{"compound": "Al2AuAg", "space_group": "#6", "system": "superlattice period 1 + 1", "method": "DFT-r2SCAN", "electronic density of states near the Fermi level (within about 0.4 eV) [states/eV per atom]": 0.215}
{"compound": "cubic perovskite NbBaO3", "space_group": "#221", "method": "HSE03", "calculated band-gap energy [eV]": 0.00}
{"compound": "ordered TaMo1.5W1.5", "space_group": "#47", "system": "superlattice period 1 + 1", "method": "AM05", "calculated band-gap energy [eV]": 0.00}
{"compound": "ordered PbCd0.5Hg0.5S1.5Se0.5", "space_group": "#160", "system": "superlattice period 1 + 1", "method": "MS1", "orientationally averaged effective hole mass (harmonic average) [mₑ]": 0.445}
{"compound": "ordered MnAl0.5In0.25Ga0.25", "space_group": "#123", "system": "superlattice period 2 + 2", "method": "DFT-r2SCAN", "electronic density of states near the Fermi level (within about 0.4 eV) [states/eV per atom]": 0.574, "spin polarization P close to the Fermi level [%]": -35.41, "largest single-site spin moment (m_max) [μB]": 3.566}
{"compound": "Sc4SbAsS2", "space_group": "#166", "system": "superlattice period 1 + 1", "method": "DFT-r2SCAN", "average volume per atom [Å3/atom]": 20.2}
{"compound": "TiCu4GeSe3S3", "space_group": "#8", "system": "superlattice period 1 + 1", "method": "DFT-r2SCAN", "average volume per atom [Å3/atom]": 19.9}
{"compound": "RuFeBa2O6", "space_group": "#225", "method": "DFT (LDA)", "magnetization M [μB/atom]": 0.60}
{"compound": "Al2AuAgS4", "space_group": "#156", "system": "superlattice period 3 + 3", "method": "DFT-HSE06", "average volume per atom [Å3/atom]": 18.3}
{"compound": "PrLaS2Cl2", "space_group": "#99", "system": "superlattice period 1 + 1", "method": "PET-OMat-S (machine-learned potential)", "K0 [GPa]": 69}
{"compound": "AgScS2", "space_group": "I-42d", "method": "MACE-MPA-0 (machine-learned potential)", "C44 [GPa]": 14.17, "highest Γ-point phonon frequency of the simulation cell [1/cm]": 319.9, "ν (Hill average)": 0.425}
{"compound": "xenotime-type GdAsO4", "method": "optB88-vdW+U+SOC", "electron band mass [mₑ]": 0.45}
{"compound": "Ir2SiGeP2", "space_group": "Pm", "system": "1 + 1 superlattice", "method": "mBEEF", "remark": "doubtful: the cell isn't fully relaxed", "heat of formation [eV per atom]": -0.50}
{"compound": "ordered ScZr1.5Ti1.5P2", "space_group": "#25", "system": "superlattice period 1 + 1", "method": "PET-OMAD-S (machine-learned potential)", "K0 [GPa]": 129}
{"compound": "NiPt2PdSiGe", "space_group": "#156", "system": "superlattice period 4 + 4", "method": "DFT-PBEsol", "electronic density of states near the Fermi level (within about 0.4 eV) [states/eV per atom]": 0.341}
{"compound": "TiSiO4", "space_group": "#109", "method": "MS1", "electron band mass [mₑ]": 2.25}
{"compound": "ordered MnFe2Sn0.5Si0.5", "space_group": "#123", "system": "superlattice period 1 + 1", "method": "DFT-PBEsol", "theoretical density [g/cm3]": 8.598, "average distance from each atom to its closest neighbor [Å]": 2.430, "lattice parameter a [Å]": 3.973, "lattice parameter c [Å]": 5.872, "mean interatomic distance between silicon and its 8 nearest neighbouring atoms [Å]": 2.387, "mean interatomic distance between tin and its 8 nearest neighbouring atoms [Å]": 2.559}
{"compound": "CaAuZn", "space_group": "Pnma", "method": "DFT-r2SCAN", "average volume per atom [Å3/atom]": 21.1}
{"compound": "Cr2P", "space_group": "#225", "method": "DFT-HSE06", "electronic density of states near the Fermi level (within about 0.4 eV) [states/eV per atom]": 0.342, "spin polarization P close to the Fermi level [%]": -39.13, "largest single-site spin moment (m_max) [μB]": 2.999}
{"compound": "Cu3KCsRbP2", "space_group": "#160", "system": "superlattice period 1 + 1", "method": "DFT-HSE06", "electron band mass [mₑ]": 0.47}
{"compound": "ordered GaP0.5Sb0.25As0.25", "space_group": "#8", "system": "superlattice period 1 + 1", "method": "PET-OMAD-S (machine-learned potential)", "average volume per atom [Å3/atom]": 22.7}
{"compound": "Ba2ZnHgO4", "space_group": "P2/m", "system": "1 + 1 superlattice", "method": "DFT-r2SCAN", "onset energy of strong light absorption (abs. coeff. 10/μm) [eV]": 3.611, "reflectance at 589 nm [%]": 10.63, "refractive index n (λ = 589 nm)": 1.967, "extinction coefficient at 589 nm": 0.000, "refractive index n (λ = 193 nm)": 1.790, "extinction coefficient at 193 nm": 1.109}
{"compound": "GaTi2N MAX phase", "method": "PET-OMAD-S (machine-learned potential)", "average volume per atom [Å3/atom]": 12.6}
{"compound": "CoMn3", "space_group": "#59", "method": "DFT-PBEsol", "electronic density of states near the Fermi level (within about 0.4 eV) [states/eV per atom]": 1.147}